Simulation summary

RPA@r2SCAN gives NaLi₂O₃ in R32 (remark: doubtful: the cell and its end members may not have kept one structure) a ΔE_mix vs. P-6m2 LiO and P-6m2 NaO of 111.3 meV atom⁻¹.